Simulation summary

amorphous In-Ga-Zn oxide (In:Ga:Zn = 1:4:1), defect-free, quenched sample 6
functional: HSE06 ΔSCF on r2SCAN geometries
remark: such values missed their lab check; a learned potential made the glass
Δ[EB(O 1s) − EB(In 3d)] (mean binding energies, relative to crystalline In₂O₃): 0.26 eV
change in the average O 1s − Ga 2p binding energy difference relative to crystalline β-Ga₂O₃: -0.12 eV
Δ[EB(O 1s) − EB(Zn 2p)] (mean binding energies, relative to crystalline ZnO): -0.08 eV